DFT results

La2HfZrP4 in P2/m
functional: r2SCAN meta-GGA
plasma frequency: 4.49 eV
rms Fermi velocity: 6.70 ×10⁵ m/s
resistivity times mean free path: 17.0 ×10⁻¹⁶ Ω m²
lowest plasma frequency: 4.31 eV
highest plasma frequency: 4.61 eV
resistivity times mean free path along best axis: 16.2 ×10⁻¹⁶ Ω m²

Ca₄AgBi intermetallic in C2/c
functional: r2SCAN meta-GGA
plasma frequency: 2.03 eV
rms Fermi velocity: 3.48 ×10⁵ m/s
resistivity times mean free path: 44.5 ×10⁻¹⁶ Ω m²
lowest plasma frequency: 1.62 eV
highest plasma frequency: 2.50 eV
resistivity times mean free path along best axis: 31.6 ×10⁻¹⁶ Ω m²

Cu₆Zn₂Sn intermetallic in C2/m
functional: r2SCAN meta-GGA
plasma frequency: 7.79 eV
rms Fermi velocity: 11.1 ×10⁵ m/s
resistivity times mean free path: 9.21 ×10⁻¹⁶ Ω m²
lowest plasma frequency: 7.43 eV
highest plasma frequency: 8.07 eV
resistivity times mean free path along best axis: 8.77 ×10⁻¹⁶ Ω m²

strontium silver telluride SrAgTe₂ in I4/mmm
functional: r2SCAN+rVV10
plasma frequency: 4.40 eV
rms Fermi velocity: 14.1 ×10⁵ m/s
resistivity times mean free path: 35.8 ×10⁻¹⁶ Ω m²
lowest plasma frequency: 0.08 eV
highest plasma frequency: 5.38 eV
resistivity times mean free path along best axis: 23.9 ×10⁻¹⁶ Ω m²

SrCa₈Mg₄ intermetallic in I4/mmm
functional: r2SCAN meta-GGA
plasma frequency: 3.41 eV
rms Fermi velocity: 4.36 ×10⁵ m/s
resistivity times mean free path: 20.4 ×10⁻¹⁶ Ω m²
lowest plasma frequency: 2.82 eV
highest plasma frequency: 4.36 eV
resistivity times mean free path along best axis: 14.2 ×10⁻¹⁶ Ω m²

Ba3Mg7Al2 in R-3m
functional: r2SCAN meta-GGA
plasma frequency: 2.86 eV
rms Fermi velocity: 3.91 ×10⁵ m/s
resistivity times mean free path: 25.8 ×10⁻¹⁶ Ω m²
lowest plasma frequency: 2.79 eV
highest plasma frequency: 2.89 eV
resistivity times mean free path along best axis: 25.3 ×10⁻¹⁶ Ω m²

LaY₃Ag₄ intermetallic in P4/mmm
functional: r2SCAN meta-GGA
plasma frequency: 4.61 eV
rms Fermi velocity: 5.69 ×10⁵ m/s
resistivity times mean free path: 13.5 ×10⁻¹⁶ Ω m²
lowest plasma frequency: 4.01 eV
highest plasma frequency: 4.88 eV
resistivity times mean free path along best axis: 11.9 ×10⁻¹⁶ Ω m²

Rh₃Ir intermetallic in Cmmm
functional: r2SCAN meta-GGA
plasma frequency: 9.35 eV
rms Fermi velocity: 6.31 ×10⁵ m/s
resistivity times mean free path: 3.72 ×10⁻¹⁶ Ω m²
lowest plasma frequency: 9.21 eV
highest plasma frequency: 9.61 eV
resistivity times mean free path along best axis: 3.51 ×10⁻¹⁶ Ω m²

CaAuBi₂ intermetallic in P4/nmm
functional: r2SCAN+rVV10
plasma frequency: 4.74 eV
rms Fermi velocity: 7.32 ×10⁵ m/s
resistivity times mean free path: 17.1 ×10⁻¹⁶ Ω m²
lowest plasma frequency: 3.85 eV
highest plasma frequency: 5.12 eV
resistivity times mean free path along best axis: 15.4 ×10⁻¹⁶ Ω m²

SrAg intermetallic in Cmcm
functional: r2SCAN meta-GGA
plasma frequency: 4.40 eV
rms Fermi velocity: 6.06 ×10⁵ m/s
resistivity times mean free path: 16.8 ×10⁻¹⁶ Ω m²
lowest plasma frequency: 3.82 eV
highest plasma frequency: 5.17 eV
resistivity times mean free path along best axis: 12.8 ×10⁻¹⁶ Ω m²

ScCuAl₅ intermetallic in P4/mmm
functional: r2SCAN meta-GGA
plasma frequency: 5.21 eV
rms Fermi velocity: 7.66 ×10⁵ m/s
resistivity times mean free path: 15.4 ×10⁻¹⁶ Ω m²
lowest plasma frequency: 4.06 eV
highest plasma frequency: 5.70 eV
resistivity times mean free path along best axis: 13.5 ×10⁻¹⁶ Ω m²

La₃Cu₂ intermetallic in P4/mbm
functional: r2SCAN meta-GGA
plasma frequency: 2.96 eV
rms Fermi velocity: 2.87 ×10⁵ m/s
resistivity times mean free path: 17.0 ×10⁻¹⁶ Ω m²
lowest plasma frequency: 2.82 eV
highest plasma frequency: 3.24 eV
resistivity times mean free path along best axis: 14.8 ×10⁻¹⁶ Ω m²